First-principles data

Formula  Symmetry  Case  Method  Result
ordered CaSi0.5Ge0.5O3  Fm-3m  -  AFQMC  cohesive energy 5.689 eV/atom
Mg2SSe  R-3m  -2% biaxial strain in the (0001) plane  BEEF-vdW  volume 19 Å³/atom
TiNi5Sb  P4/mmm  -  WC  volume 13 Å³/atom
La2PTe  P4/mmm  -  PET-OMat-S (machine-learned potential)  bulk modulus 66 GPa